Calculations on a vacancy on the Si site near the interface of SiO2 on the polar faces of 4H-polytype SiC, model 4 (6.4 Å from the SiO2/4H-SiC(000-1) interface (C face, interface 2), on the SiC side, site bonded to 4 C) with r2SCAN meta-GGA (remark: one site in one model; the defect moves or rebonds away from this site; a broken-symmetry spin state; the same calculation in HSE06 missed its lab check) yield a Fermi level above the 4H-SiC VBM at which charge states +1 and 0 have equal formation energy of 1.60 eV and a Fermi level above the 4H-SiC VBM at which charge states 0 and -1 have equal formation energy of 1.24 eV.

Calculations on the carbon interstitial (C_i) in the vicinity of the Al2O3–4H-SiC(0001) interface (d = 4.4 Å on the 4H-SiC side of interface 1 with Al2O3, Si face (0001), bonding 1C+2Si (q = +2), 1C+3Si (q = -2)) with HSE06 hybrid DFT (remark: one site in one model; this method missed its lab check) yield a Fermi level above the 4H-SiC VBM at which charge states -1 and -2 have equal formation energy of 2.78 eV, an energy of the 4H-SiC CBM above the -1/-2 transition level of 0.35 eV, a (-1/-2) charge transition level above the a-Al2O3 VBM of 4.31 eV and an E_CBM(a-Al2O3) − ε(-1/-2) of 1.13 eV.